Simulation summary

formula, space group, case, theory, remark, result
"silanol-terminated SiO₂ (α-cristobalite, (101) face) with 4.9 single ≡Si–OH sites per nm²", -, "O atom (in a molecule with no bond to the surface; bonded to C and Sb; accepting an H bond from O; one of 3 alike) of intact adsorbed Sb(OEt)3, at a coverage of 0.61/nm²", r2SCAN ΔSCF on r2SCAN+rVV10 geometries, "not checked against measurements; less sure, as electrons probably drifted into a level that the hole pulls down", core-level O 1s binding-energy shift (relative to O bonded to C and Sb in gaseous Sb(OEt)3) 0.14 eV; final-state (screening) part of the O 1s shift (relative to O bonded to C and Sb in gaseous Sb(OEt)3) -0.70 eV
amorphous In-Ga-Zn oxide (In:Ga:Zn = 3:2:1), -, "O atom (bonded to 2 In and 1 Ga; to 3 In and 1 Ga without the defect; 3.80 Å from the defect) at interstitial H (charge +1; as a hydroxyl; nearest metals In at 2.5 Å, In at 2.5 Å, In at 2.6 Å, In at 3.1 Å and Ga at 3.3 Å)", LAK on r2SCAN geometries, such values missed their lab check; a learned potential made the glass, ¹⁷O quadrupole coupling constant (C_Q) 2.54 MHz
gas-phase dissociative electron attachment e⁻ + SiMe3(hfac) → SiMe3⁻ + hfac, -, hfac: hexafluoroacetylacetonato, PBE0-D3(BJ)//ωB97X-D3(BJ), not checked against measurements, thermochemical threshold at 0 K 3.70 eV
amorphous In-Zn-O with In:Zn = 2:1, -, "O atom (bonded to 3 In; to 4 In without the defect; 2.30 Å from the defect) at an O vacancy (charge +2; the missing O was bonded to 3 In; nearest metals In at 2.1 Å, In at 2.5 Å, In at 2.8 Å, Zn at 3.0 Å and Zn at 3.3 Å)", DFT-r2SCAN, such values missed their lab check; a learned potential made the glass; includes a lasting rearrangement of the glass, ¹⁷O quadrupole coupling constant (C_Q) 3.49 MHz; quadrupole asymmetry parameter η 0.45
amorphous Ga-Zn-O with Ga:Zn = 2:1, -, "O atom (bonded to 2 Ga and 1 Zn; 2.81 Å from the defect) at interstitial H (charge -1; as H on metal; nearest metals Ga at 1.7 Å, Ga at 1.8 Å, Zn at 2.7 Å, Zn at 3.0 Å and Ga at 3.1 Å)", LAK on r2SCAN geometries, such values missed their lab check; a learned potential made the glass; usually not the lowest form at this charge, ¹⁷O quadrupole coupling constant (C_Q) 4.94 MHz
uncoated rutile-phase SnO₂(110), -, "ordered monolayer of C6H6O (R-OH → RO* + H*, R = phenyl, H* on a surface anion)", BEEF-vdW on rev-vdW-DF2 geometries, "not checked against measurements; sensitive to the slab's thickness; a small difference, which magnifies errors", differential reaction energy per molecule from 2.33 to 3.11 molecules/nm² (negative = favorable) -1.0 eV; differential reaction energy per molecule from 3.11 to 4.66 molecules/nm² (negative = favorable) -0.5 eV
corundum (Al₂O₃), -, "vacancy-Hf pair (V_Al–Hf_Al), charge -2, atom: Hf with 6 O at 1.89 to 2.24 Å, part of the defect", PBEsol ΔSCF on r2SCAN geometries, "such values missed their lab check, which had only other elements; the frozen core may make Hf's shifts 10 to 20% too large", Hf 4f core-level shift with respect to Hf_Al in the +1 charge state -1.15 eV
gas-phase dissociative ionization e⁻ + Ge(hmds)(OH) → Ge(hmds) + OH⁺ + 2 e⁻, -, hmds: bis(trimethylsilyl)amido, B2GP-PLYP-D3(BJ)//ωB97X-D3(BJ), not checked against measurements, thermochemical threshold at 0 K 17.30 eV
bare Pt(111) substrate, -, "ordered monolayer of the carboxylic acid C13H23F3O2 (R-COOH → RCOO* + ½ H2, R = 12,12,12-trifluorododecyl)", r2SCAN+rVV10 on rev-vdW-DF2 geometries, "not checked against measurements; a small difference, which magnifies errors", differential reaction energy per molecule from 3.75 to 4.28 molecules/nm² (negative = favorable) -1.6 eV; differential reaction energy per molecule from 4.28 to 5.00 molecules/nm² (negative = favorable) -1.1 eV
Zn₂SnO₄ (P₄₁₂₂) containing 7.7×10²⁰ cm⁻³ substitutional Cl on O sites (1.56% site fraction), -, "periodic array of neutral dopants, site beside 3 Zn and 1 Sn, at the undoped r2SCAN lattice, no spin-orbit coupling", DFT-r2SCAN, not checked against measurements, Fermi level relative to the conduction band minimum 0.961 eV
argutite (GeO₂), -, "Sc substitutional on Ge (Sc_Ge), charge 0, spin 1/2, about Cs symmetry, nucleus: Ge with 6 O at 1.81 to 1.95 Å, 1.95 Å from the atom with the most spin", PBEsol on HSE06 geometries, the isotropic part lacks core polarization, ⁷³Ge Fermi contact hyperfine interaction 5.75 MHz; ⁷³Ge axial hyperfine parameter b (defined by A∥ = a + 2b) 0.10 MHz
zinc-blende GaAs, -, "W interstitial defect (Wᵢ), zero net charge", PBEsol (partly with r2SCAN force constants) + T-matrix, "not checked against measurements; from a small supercell, whose images affect the defect strongly; the force constants are rough", "lowest resonance frequency in phonon scattering from the phase shifts, including broad resonances 1.5 THz"
hydroxylated h-La₂O₃(0001) with 10.0 OH/nm², -, "reaction O-H* + O-Ta(NtBu)(NEt2)2* → (O)2Ta(NtBu)(NEt2)* + HNEt2 (later ligand exchange; following O-H* + Ta(NtBu)(NEt2)3 → O-Ta(NtBu)(NEt2)2* + HNEt2; the grafted Ta is bonded to one O and one OH of the surface), slab model with a 1.20 nm² lateral cell", rev-vdW-DF2//r2SCAN+rVV10, not checked against measurements, "E_rxn to the isolated products, best site sampled 0.16 eV"
pristine (110) face of RuO₂, -, "ordered monolayer of the alcohol C4H10O (R-OH → RO* + H*, R = butyl, H* on a surface anion), molecular coverage 5.1 nm⁻², 2 per periodic cell", rev-vdW-DF2, "r2SCAN+rVV10's magnetism here may be an artefact; protons moved, so the layer isn't quite the equation's product; without spin, though the layer may be magnetic", "number of gauche torsions along the tails, N_g 0 per cell; mean number of surface anchoring bonds 1 per molecule; mean d(O_mol–Ru_surf) 2.09 Å"
HfZrO₄, "Pc, monoclinic", "Si substitutional on Hf (Si_Hf), μ_tot(q = 0) = 0 μB, μ_tot(q = -1) = 1 μB, q = 0 in a metastable atomic configuration", HISS, this method missed its lab check, E(0/-) - E_VBM 5.50 eV; E_CBM - E(0/-) 0.99 eV
Pca2₁ Hf₀.₅Zr₀.₅O₂ with 12.5% Y on cation sites and 6.25% F on anion sites, -, "0 GPa, Hf₁₄Zr₁₄Y₄O₆₀F₄ quasirandom supercell, single configuration", DFT-r2SCAN, not checked against measurements, Hill-averaged bulk modulus 201 GPa; polycrystalline shear modulus in the Hill approximation 101 GPa
SiH₃CH₃* → CH₃* + SiH₃* on tetragonal MoSi₂(112) (Si-terminated) with 9.7 CO/nm² preadsorbed, -, slab area 1.24 × 10⁻¹⁴ cm² per cell, harmonic transition-state theory on r2SCAN+rVV10//rev-vdW-DF2, "the same calculation in rev-vdW-DF2 missed its lab check on clean surfaces' barriers; the surface itself rearranges; the layer rearranges into a lower form than its reference; an adsorbed state may be short-lived; the layer has a lower arrangement that the search missed; the barrier may be too high, as the path starts above the reactants' lowest state; counts from the reactant's rearranged layer; the top may be too high, as its layer is in a higher form than the reactant's; may include a further rebuilding of the surface; only an estimate, as no saddle converged", log₁₀ of the forward rate constant k_f (s⁻¹) at 200 °C -20.3; log₁₀ of the forward rate constant k_f (s⁻¹) at 300 °C -14.7; log₁₀ of the forward rate constant k_f (s⁻¹) at 400 °C -10.8
MeOH adsorbed on bare zinc-blende ZnS(110), -, "intact molecule, surface coverage 0.82 nm^-2", HSE06-D3//r2SCAN+rVV10, the same calculation in r2SCAN+rVV10 missed its lab check, "E_slab+ads − E_slab − E_ads,free -0.99 eV"
c-Si, -, "Si-Au pair (Siᵢ–Au_Si), μ_tot(q = 0) = 1 μB, μ_tot(q = -1) = 0 μB, q = 0 in a metastable atomic configuration", HISS, it has rearranged away from the named sites; one charge is never the lowest (negative U); such values missed their lab check, "ΔE_rel at q = 0, initial geometry q = -1 0.45 eV; ΔE_rel at q = -1, initial geometry q = 0 0.42 eV"
gaseous SnH2I, -, name: dihydridoiodotin, binary-encounter-Bethe (BEB) theory on G0W0 levels//ωB97X-D3(BJ), not checked against measurements, total electron ionization cross section at 70 eV 10.8 Å²; total electron ionization cross section at 100 eV 9.69 Å²; total electron ionization cross section at 200 eV 6.87 Å²; total electron ionization cross section at 500 eV 3.69 Å²; total electron ionization cross section at 1000 eV 2.16 Å²
amorphous In-Zn oxide (In:Zn = 5:1), -, "O atom (bonded to 4 In; 3.95 Å from the defect) at interstitial H (charge -1; as a hydroxyl; nearest metals In at 2.6 Å, In at 2.6 Å, In at 2.7 Å, Zn at 2.9 Å and In at 2.9 Å)", DFT-r2SCAN, "not checked against measurements; a learned potential made the glass; it may ionize in a larger cell; metals trap two of the electrons, and in HSE06 such forms are almost never as stable as charge +1; includes a lasting rearrangement of the glass; without the cell's charged background, about 0.2 eV higher per unit of positive charge; with the core hole its sign may differ", initial-state O 1s core-level binding energy shift relative to the O average in the defect-free film 0.35 eV; initial-state ΔBE(O 1s) vs. the same atom without the defect 0.14 eV
bixbyite In₂O₃, -, "Ag substitutional on In (Ag_In), charge-state-specific ground-state geometry", DD-r2SCAN, not checked against measurements, "relaxation volume at charge +1, Fermi level at the top of the valence band -2.3 Å3; relaxation volume of the defect with charge +1, electron chemical potential at the CBM 3.4 Å3"
bilayer of a-La₂O₃ on top of a-HfO₂, -, O atom (bonded to 4 La at 2.25 to 3.15 Å; 6.3 Å from the defect's centre; 4.9 Å into the amorphous La2O3 from the other interface) at an O vacancy (charge +2; 3.5 Å into the amorphous La2O3 from the interface) in a stack, DFT-HSE06, one small model of the interface; includes a wider rearrangement of the stack, ground-state IAO charge of O -0.69 e
amorphous phase of Ta₃N₅, -, "one H2 molecule, most stable location in one simulation box, center-to-nearest-atom distance in undisturbed glass: 2.44 Å, shortest contact: H···N 2.24 Å", PBE0-D3(BJ) on r2SCAN+rVV10 geometries, "not checked against measurements; a learned potential made the glass; for the intact gas, which may also react with the glass", "binding energy of the dissolved species in the host (free gas as zero, negative if bound) -0.22 eV"